Computed values

Q: What does HSE06 give for In2HfSiO7 (space group Cm) (remark: doubtful: it includes the strain energy of another functional's geometry)?
A: The mixing energy relative to In2Hf2O7 and In2Si2O7 in the C2/m structure is 2.830 meV atom⁻¹.